First-principles data

r²SCAN-D4//ωB97X-D3(BJ) gives the gas-phase ion-pair formation e⁻ + MoCl2(NCMe)2 → MoCl(NCMe)2⁺ + Cl⁻ + e⁻ (NCMe: acetonitrile) (remark: not checked against measurements) a thermochemical threshold energy at 0 K of 6.10 eV.

RPBE//r²SCAN+rVV10 predicts that the reaction N-SiH3* + N → N-SiH2* + NH (hydrogen abstraction by a radical; following N-H* + SiH3(NiPr2) → N-SiH3* + HNiPr2; the grafted Si is bonded to one NH of the surface) on β-Si3N4(0001) slab with 6.0 NH2 and 6.0 NH surface sites per nm² (slab area 1.50 nm² per cell) (remark: not checked against measurements) has a reaction energy (from the separated reactants to the separated products) of 0.00 eV, a reaction energy (from the separated reactants to the adsorbed products, before desorption) of -0.02 eV and a desorption energy of the gaseous product of 0.02 eV.

ωB97M-V//r²SCAN+rVV10 predicts that the reaction Ru(tmm)(CO)3 → Ru(tmm)(CO)2* + CO (Ru(tmm)(CO)3 = tricarbonyl(trimethylenemethane)ruthenium) at a full inhibitor layer of (dimethylamino)trimethylsilane (bound by SiMe3(NMe2) + H* → SiC3H9* + C2H7N; 3.0 per nm²), less one molecule per cell, on hydroxylated m-ZrO2(-111) surface (4.5 bridging OH/nm²) (simulation cell cross-section 1.33 nm²) (remark: not checked against measurements; an unconfirmed saddle) has a transition-state energy (relative to the separated reactants) of 0.82 eV, an activation barrier (from the adsorbed state) of 1.69 eV and a shift of the transition-state energy by the inhibitor (inhibited less uninhibited surface, each at its best site) of 0.14 eV.

PBE0-D3(BJ)/SMD//B3LYP-D4 gives the aqueous Si(OSiH3)(OH)2-OH + HF2⁻ reaction (Si–O cleavage, SiO2 cluster model) (3 added explicit waters, c(etchant) = 1 mol/L, along the associative path) (remark: this method missed its lab check) a Gibbs energy of the product complex relative to the separated reactants (25 °C) of -3.0 kJ/mol.

GGA-PBEsol gives the perovskite phase of CaHfO3 (single-domain P21/c phase at 0 K, (111) thin film with 0% in-plane biaxial strain, axes apc ≤ bpc ≤ cpc, strain held fixed) (remark: not checked against measurements) a lowest principal static permittivity of 26.5, a middle principal static permittivity of 28.5 and a highest principal static permittivity of 43.1.

r²SCAN-D4//PBE0-D3(BJ) predicts that the gas-phase reaction TiH3 → TiH2 + H (remark: not checked against measurements) has a bond dissociation enthalpy at 298 K of 248.2 kJ/mol.

ωB97X-D3(BJ) predicts that gaseous TaOF3⁻ (doublet, anion of: trifluorooxotantalum) has a lowest Hirshfeld spin population on one F atom of 0.03 and a highest Hirshfeld spin population on one F atom of 0.04.

DFT-LDA gives wurtzite Al0.67Sc0.33N with Ca on 8.33% of the cation sites and Hf on 8.33% of the cation sites (stress-free, one quasi-random Al24Sc16Hf4Ca4N48 cell) a static permittivity perpendicular to c (at fixed strain) of 10.70 and a static permittivity along c (at fixed strain) of 21.51.

HISS gives an O vacancy near the interface of amorphous HfO2 on amorphous InGa3Zn2O8 (1.0 Å into the amorphous HfO2 from interface 1, total charge +2, reaction: H in the O vacancy + H on a nearby anion → the vacancy + H2) (remark: one path at one site in one model; the H2 is bound to the site; the reactants have a lower arrangement; not checked against measurements) a forward barrier of 0.74 eV.

ωB97M-V//ωB97X-D3(BJ) predicts that gaseous SnMe2(NH2) (name: amidodimethyltin) has a Sn 5p share of the extra electron's orbital in the relaxed anion of 50 %, a Sn 5s share of the extra electron's orbital in the relaxed anion of 23 %, a C 2p share of the extra electron's orbital in the relaxed anion of 12 %, a H 1s share of the extra electron's orbital in the relaxed anion of 6 % and a root-mean-square radius of the extra electron's orbital in the relaxed anion of 2.1 Å.

a mean-field microkinetic model on rev-vdW-DF2 (worse than guessing on published processes) gives thermal ALD of Al3Ti on Al-terminated Al3Ti(110) from Ti(CH3)2Cp2, then Al(CH3)3 (doses: 10 Pa for 2 s then 100 Pa for 10 s, with 5 s purges) (remark: this model missed its lab check; the model has no sink for the precursor's carbon, so any that stays limits growth; saturation is unsure, as dense layers rebuild the surface; no growth of Al3Ti, with solid C favoured; that may be false, as this functional puts deposition too far uphill; the co-reactant alone keeps depositing its own metal) a net Al growth per cycle (400 °C) of 0.00 atoms/nm² and a net Ti growth per cycle (400 °C) of 0.00 atoms/nm².

r²SCAN on r²SCAN+rVV10 geometries predicts that a C atom (bonded to 3 H and Zn; one of 2 alike) of intact adsorbed ZnMe2 on a-InGaZnO4 (6.9 OH/nm²) (adsorbate coverage of 0.86 per nm²) (remark: one small patch, and a learned potential made the glass; the surface is metastable, as it has a lower form) has a Bader charge of C (ground state) of -0.35 e, a Bader charge of C (with the core hole, counting its charge) of -1.20 e, an adsorbate's gain of Bader electrons with the core hole (which overstates the charge transfer) of 0.10 and a range of the initial-state C 1s shifts over the like atoms (highest less lowest) of 0.15 eV.

r²SCAN gives a W substitutional on Al (WAl) in AlN (remark: the spin is unsure) a local moment on the W atom (charge +1, in its PAW sphere) of 1.57 μB and a local moment on the W atom (charge -2, in its PAW sphere) of 2.93 μB.

r²SCAN+rVV10 on rescaled rev-vdW-DF2 geometries predicts that an interstitial H atom beneath the Pd(111) surface (1.7 H/nm², most stable site at depth ≤ 2.15 Å) (remark: the same calculation in rev-vdW-DF2 missed its lab check on pure metals) has an absorption energy (H taken from gaseous ½ H2, negative if exothermic) of -0.27 eV and an energy relative to H on the surface of 0.42 eV.

transition-state theory on rev-vdW-DF2//r²SCAN+rVV10 gives bis(ethylcyclopentadienyl)ruthenium adsorbed on a full inhibitor layer of butyl(dimethylamino)dimethylsilane (bound by SiMe2(nBu)(NMe2) + H* → SiC6H15* + C2H7N; 0.7 per nm²) on methyl-terminated amorphous SiO2 with residual OH (2.8 Si-CH3 and 1.4 OH per nm²), a model of SiOCH (simulation cell cross-section 1.45 nm²) (remark: not checked against measurements; one patch of a glass that a learned potential made; the slab may have a lower form; with estimated vibrations) a log10 of the rate constant of molecular desorption in s⁻¹ (150 °C) of 12.0.

B3LYP-D4/C-PCM gives TS2 (Ge–Si hydrolysis by H2O, SiGe model cluster Ge(SiH3)F2-SiH3, aqueous phase) (3 further explicit waters, in pure water, direct path with no adduct; at this point: 2 H transfers) a Ge-Si distance (bond to the leaving group) of 4.048 Å and a magnitude of the imaginary frequency of 258 cm-1.